Calculated properties

perovskite KNbO3, (111) film at 0% biaxial strain, space group Cm, pseudocubic axes a ≤ b ≤ c, single domain at 0 K and fixed strain; DFT-PBEsol (remark: the same calculation in r2SCAN+rVV10 missed its lab check; functionals give different space groups; the cell is polar, so this may be a frozen ferroelectric's response); avg. static dielectric constant κ 46.4; out-of-plane static dielectric constant 52.4; total (electronic + ionic) dielectric constant along a 54.2; static permittivity ε_b 42.5; c-axis static dielectric constant 42.5
amorphous form of Ga2O3, O atom (bonded to 4 Ga; 3.72 Å from the defect) at interstitial H (charge +1; as a hydroxyl; nearest metals Ga at 2.5 Å, Ga at 2.5 Å, Ga at 2.6 Å, Ga at 2.8 Å and Ga at 2.8 Å); DFT-r2SCAN (remark: not checked against measurements; a learned potential made the glass; without the cell's charged background, about 0.2 eV higher per unit of positive charge; with the core hole its sign may differ); initial-state chemical shift of the O 1s binding energy from its mean in the defect-free film -0.29 eV; O 1s binding energy shift in the initial-state approximation, relative to the same atom without the defect -0.01 eV
O-deficient orthorhombic Pca2_1 HfO2 with uncompensated vacancies on 3.12% of the O sites, Hf32O62 supercell in its lowest-energy orientation, clamped to the +2% biaxially strained (001) plane of the polar phase; DFT (LDA) (remark: not checked against measurements); energy above the polar Pca2_1 film -6.3 meV per formula unit
ordered ZnSe0.25S0.75 in P-43m, #215, Bi_Se defect, atomically ordered alloy; DD-RSH-CAM (remark: this charge state isn't settled); shortest Bi–S bond length, q = +5 2.50 Å; Bi off-site displacement, q = +5 1.86 Å; shortest Bi–S bond length, q = +4 2.55 Å; Bi off-site displacement, q = +4 1.58 Å; shortest Bi–Zn bond length, q = +2 2.88 Å; Bi off-site displacement, q = +2 0.03 Å
Si–N bond cleavage by aqueous H2F3⁻ in the silicon nitride cluster model Si(OH)2F-NHSiH3, 3 added explicit waters, c(etchant) = 1 mol/L, along the associative path; PBE0-D3(BJ)/SMD//B3LYP-D4 (remark: this method missed its lab check); Gibbs free energy of association of the separated reactants into the reactant complex at 25 °C -1.5 kJ/mol; ΔG_TS1 referenced to the separate reactants (Si–F bond making and H transfer, T = 25 °C) 48.7 kJ/mol; ΔG of the adduct intermediate with respect to the separate reactants at 25 °C -6.7 kJ/mol; relative free energy of TS2 at 25 °C (Si-N cleavage, separated reactants taken as zero) -0.5 kJ/mol; ΔG of the product complex vs. separated reactants (25 °C) -39.7 kJ/mol
elementary step NH3* + Br* ⟶ NH2* + HBr* on Br-precovered Mo(321) at 6.3 Br per nm², lateral cell area: 1.11 nm²; RPBE//rev-vdW-DF2; E_a of the reverse step, with the products adsorbed apart as the reference 0.79 eV
wurtzite gallium nitride in P63mc, #186, In_Ga–Li_Ga, charge -2, Cs symmetry, local vibrational mode: the 2nd highest of 9, mostly of atoms other than the defect's Li; RPBE at r²SCAN's lattice (remark: may lie within the host's longitudinal optical band); harmonic vibrational frequency 738 cm-1
Y/Ta(110) (single adatom); DFT-PBEsol (remark: the same calculation in r2SCAN+rVV10 missed its lab check on barriers); E_a for hopping along the fast-diffusion direction 0.105 eV
H-terminated Si(110) (one H per surface Si atom), etch step (*Si)(*SiH)2Si• + ClF3(g) → (*Si)(*SiH)2SiF + ClF2(g) (the dangling bond taking F from ClF3), 1.25 nm² slab model; r²SCAN+rVV10 (remark: a structure isn't fully relaxed; other bonds change too); zero-point correction ΔE_ZPE to the energy of reaction from isolated reactants to isolated products -0.03 eV
β-Si3N4 in P63/m, Ag on Si's site, charge -1, spin 1, about Cs symmetry, nucleus: Si with 4 N at 1.64 to 1.75 Å, 3.0 Å from the atom with the most spin, mean of 2 alike; r²SCAN on HSE06 geometries; ∫(ρ↑ − ρ↓) dV over the atom's Voronoi cell 0.000 electrons
amorphous SiO2 with 4.1 OH per nm², band of the bend of OH bonded to Hf (mixed with the torsion of OH bonded to Si; one mode per cell) at the reacting site before the step O-H* + O-Hf(OH)3* → (O)2Hf(OH)2* + H2O (earlier: HfCl4 binds at O-H and loses Cl as HCl, then H2O replaces the grafted group's Cl with OH, releasing HCl (three times)), 1.5 nm² cell; rev-vdW-DF2 (remark: not checked against measurements; one small patch, and a learned potential made the glass; less sure, as it couples to atoms that were held); I_IR per cell (E ⊥ surface) 0.4 km/mol
tetragonal (P42/nmc) Hf0.5Zr0.5O2 with La on 6.25% of the cation sites and W on 3.12% of the cation sites, stress-free, one quasi-random Zr15Hf14La2WO64 cell; r²SCAN+rVV10; unit-cell volume per cation site 34.06 Å^3
a free-standing (101) film of 6 cation layers cut from tetragonal (P42/nmc) ZrO2, indexed on a 3.6 × 3.6 × 5.2 Å cell, bare, doped with 1 Mg for Zr and 1 O vacancy per 45 Å² cell, dopants in the outermost cation layer; one-shot HSE06 on r²SCAN+rVV10 orbitals and geometries (remark: not checked against measurements); magnesium dissolution energy (rock-salt MgO in, monoclinic ZrO2 out) 0.024 eV per Mg
reaction CH3CH2OH* → CH3CHOH* + H* on Ru(0001) precovered with 1.3 DMBD per nm², 1.59 nm² cell, dmbd: 2,3-dimethylbutadiene; RPBE//rev-vdW-DF2 (remark: the clean surface's cell may differ in width); TS energy shift, covered minus clean surface, gas-referenced 0.23 eV
oxygen vacancy in amorphous indium–gallium–zinc oxide (In:Ga:Zn atomic ratio 3:1:1), sample mean; DD-PBE0 (remark: a learned potential made the glass; not checked against measurements; some of its traps are shallow in r2SCAN, and may ionise in a larger cell); energy separation E_C − E_T for the +2/0 transition between the lowest-energy sites of the two charge states -0.11 eV
amorphous InGaZnO_x (In/Ga/Zn molar ratio 1/4/1), Ga atom (with a share of the trapped electrons; neighbours O at 1.91, 1.93 and 1.94 Å; nearest metal Ga at 2.52 Å; 1.52 Å from the defect) at an O vacancy (charge 0; the missing O was bonded to 2 Ga and 1 Zn; nearest metals Ga at 1.5 Å, Ga at 1.6 Å, Zn at 2.7 Å, Ga at 3.0 Å and Ga at 3.5 Å); r²SCAN ΔSCF (remark: not checked against measurements; a learned potential made the glass); Ga 2p XPS binding energy shift vs. the mean over Ga atoms in the defect-free film -0.05 eV
isolated Cu adatom on Al(111) with 25% Mg in the top layer; transition-state theory on PBEsol with r²SCAN+rVV10's prefactor (remark: not checked against measurements; the added element's arrangement is assumed); jump rate per path along the easiest diffusion direction at 25 °C 73 s⁻¹; jump rate per path along the easiest diffusion direction at 100 °C 10000 s⁻¹; jump rate per path along the easiest diffusion direction at 250 °C 2.9e+06 s⁻¹; jump rate per path along the easiest diffusion direction at 400 °C 6.7e+07 s⁻¹
H at an interstitial site in amorphous Sn-Zn oxide (Sn:Zn = 1:1 at. ratio), 155-atom cell, configuration 5; DD-PBE0 + transition-state theory with r²SCAN prefactors (remark: a learned potential made the glass; the activation energy is too high, to judge by measurements on In-Ga-Zn oxides); log10(D [cm²/s]) (q = +1, T = 100 °C) -17.7; log10(D [cm²/s]) (q = +1, T = 200 °C) -14.4; log10(D [cm²/s]) (q = +1, T = 300 °C) -12.2; log10(D [cm²/s]) (q = +1, T = 400 °C) -10.6
hydroxylated (-111)-oriented monoclinic ZrO2 surface with 4.5 × 10¹⁴ bridging OH/cm², band of the O-H stretch of OH bonded to Hf and two Zr (one mode per cell) at the reacting site before the step O-H* + O-HfCl3* → (O)2HfCl2* + HCl (earlier: HfCl4 binds at O-H and loses Cl as HCl), A_cell = 1.3 nm²; DFT-PBEsol (remark: such values missed their lab check in r2SCAN+rVV10); harmonic frequency 3617 cm-1
Ni(NO)_ads → Ni_ads + NO_ads step on the Al-terminated Ni2Al3(10-11) surface; r²SCAN+rVV10//rev-vdW-DF2 (remark: the same calculation in rev-vdW-DF2 missed its lab check; a ligand is bound by another atom than usual); activation energy from the adsorbed reactant 0.30 eV
amorphous ternary oxide containing indium and zinc in a mole ratio of 1 to 1, hydroxyl's O at interstitial H (charge -1; with two electrons trapped on metals); HSE06 ΔSCF on r²SCAN geometries (remark: a learned potential made the glass; without the cell's charged background, about 0.2 eV higher per unit of positive charge; most sites may ionize in a larger cell; some sites aren't minima in HSE06; most sites include a lasting rearrangement of the glass; most sites are probably less stable than at charge +1); mean shift in O 1s core-electron binding energy (ΔCEBE) across 30 sites, measured from the oxygen average in the defect-free film 1.04 eV; XPS binding-energy shift of O 1s from the oxygen average in the defect-free film (lowest value among 30 sites) 0.04 eV; O 1s chemical shift with respect to the average O 1s binding energy in the defect-free film, highest of 30 sites 1.79 eV; O 1s XPS binding-energy shift from the element's average in the defect-free film (mean over the 4 sites 2-fold coordinated by In) 0.95 eV; chemical shift of the O 1s binding energy with respect to its average in the defect-free film, averaged over the 8 O atoms bound to 2 In and 1 Zn 1.08 eV; O 1s XPS binding-energy shift from the element's average in the defect-free film (mean over the 7 sites 3-fold coordinated by In) 1.34 eV
4H-silicon carbide, pair made of vanadium replacing Si and a C vacancy, 4H polytype, C(h) and Si(k) sites, q = -2, S = 1/2, symmetry ~Cs; DFT-HSE06; total net spin on carbon atoms -0.04 electrons; total net spin on silicon atoms -0.16 electrons; total net spin on vanadium atoms 1.20 electrons
amorphous form of In2O3, O atom (neighbours In at 2.06 Å (which has 5 O), In at 2.12 Å (6 O), In at 2.15 Å (6 O); 3.86 Å from the defect) at an O vacancy (charge +2; the missing O was bonded to 4 In; nearest metals In at 2.1 Å, In at 2.1 Å, In at 2.6 Å, In at 3.0 Å and In at 3.5 Å), broadening of 1 eV, energy axis shifted so the ZnO peak matches experiment; LAK with a full core hole on r²SCAN geometries (remark: such values missed their lab check; a learned potential made the glass); oxygen K-edge photoabsorption onset (defined by σ reaching 0.25 Mb) 531.13 eV; normalized first moment of the O K-edge XAS spectrum over 528–548 eV 538.30 eV; location of the 1st of 3 maxima in the O K-edge absorption cross-section 533.1 eV; O K-edge absorption peak energy (2nd of 3 peaks) 535.3 eV; E_peak (O K-edge absorption, peak 3 of 3) 538.3 eV
NiAl in Pm-3m, dissolved La, rich limits set by the pure elements or spontaneous vacancies, ignoring other compounds; DFT-r2SCAN (remark: this method missed its lab check; may not be converged with the cell's size; this route is in doubt); activation energy for Ni-vacancy-mediated diffusion at equilibrium under Ni-rich conditions, referenced to the most stable site 5.89 eV; activation energy for Ni-vacancy-mediated diffusion at equilibrium under Al-rich conditions, referenced to the most stable site 2.72 eV
ZrSiO4 (zirconium silicate) in I41/amd, #141, Ir_Si defect; DFT-HSE06; full width at half maximum of the emission band at 300 K for hole capture at charge -1 0.64 eV
reaction Ir(hfac)(CO)2* + O* → Ir(CF3C(O)CC(CF3)O)(CO)2* + OH* on Ir(211) precovered with 5.5 O per nm², 1.82 nm² cell, hfac: hexafluoroacetylacetonate; harmonic transition-state theory on RPBE//rev-vdW-DF2 (remark: the layer rearranges into a higher form than its reference, and a lower one may exist; the search may have missed a lower arrangement of the layer; may be too fast, as any rise to the separated fragments isn't counted); log10(k_f/s⁻¹) at 200 °C, per site at unit coverages 6.6; log10(k_f/s⁻¹) at 300 °C, per site at unit coverages 7.7; log10(k_f/s⁻¹) at 400 °C, per site at unit coverages 8.6
amorphous InGaZnO_x (In/Ga/Zn molar ratio 2/3/1), 102 O atoms, defect-free, melt-quenched sample 5; DFT-r2SCAN (remark: such values missed their lab check; a learned potential made the glass); mean absolute ¹⁷O quadrupolar coupling constant C_Q over all sites 3.96 MHz; ⟨abs(C_Q)⟩ of ¹⁷O over the 59 sites with 3 metal–O bonds each 4.88 MHz; ⟨abs(C_Q)⟩ of ¹⁷O over the 41 sites with 4 metal–O bonds each 2.57 MHz
polar orthorhombic (Pca21) Hf0.5Zr0.5O2 with Ba on 3.12% of the cation sites and compensating vacancies on 1.56% of the O sites, (001) film at -1% biaxial strain, one quasi-random Zr16Hf15BaO63 cell, uniform polarization reversal with the polar and spacer layers swapping roles; r²SCAN+rVV10; mean anion displacement relative to the cations 0.553 Å; effective charge of an anion over its travel -2.00 e
clean Si0.5Ge0.5(100)-p(2×2) with buckled dimers, C atom (in C5MoO5; bonded to O and Mo; one of 5 alike) of reacted Mo(CO)6 (split into C5MoO5 (on Ge and Si) and CO (on Si)), adsorbed at a surface density of 0.82 × 10¹⁴ per cm²; HSE06 ΔSCF on r²SCAN+rVV10 geometries (remark: not checked against measurements; one random arrangement of the alloy; other products may be lower; less sure, as electrons probably drifted into a level that the hole pulls down); C 1s XPS chemical shift vs. C bonded to O and Mo in gaseous molybdenum hexacarbonyl -1.81 eV
NH3-mediated In–O bond hydrolysis in In(OH)2(H2O)–OIn(OH)2(H2O) (In2O3 cluster model) in water, 1 M etchant, +3 explicit H2O, hydrolytic cleavage; ωB97M-V/C-PCM//B3LYP-D4 (remark: this method missed its lab check; rough, as its top isn't a saddle; the metal has fewer neighbors than in many solids, so may react far more easily than its film; the metal may hold too few waters; ωB97M-V's barriers on metals are below measured ones; forms with a further bridge, which can be much lower, were left out); overall free-energy barrier ΔG‡ (25 °C, largest climb from the reactants or any earlier minimum) 44.8 kJ/mol; lg(k/s⁻¹) per bond from Eyring theory at 25 °C and c(etchant) = 1 mol/L 4.9
gaseous TiH3(SH), name: trihydrido(sulfanyl)titanium; binary-encounter-Bethe (BEB) theory on G0W0 levels//ωB97X-D3(BJ) (remark: not checked against measurements); ⟨σ_ion v⟩ for Maxwellian electrons at kT_e = 2 eV 2.8e-16 m³/s; ⟨σ_ion v⟩ for Maxwellian electrons at kT_e = 3 eV 2.4e-15 m³/s; ⟨σ_ion v⟩ for Maxwellian electrons at kT_e = 5 eV 1.6e-14 m³/s; ⟨σ_ion v⟩ for Maxwellian electrons at kT_e = 10 eV 7.5e-14 m³/s
interstitial oxygen near the 4H-SiC(1-100)/SiO2 interface, depth 0.1 Å in amorphous SiO2 measured from interface 2, bonds to 1 C and 2 Si in the +2 charge state and to 2 Si in the -2 state; DFT-r2SCAN (remark: one site in one model; one charge is only metastable; the same calculation in HSE06 missed its lab check); thermodynamic transition level ε(+2/+1) relative to the 4H-SiC valence band maximum -0.15 eV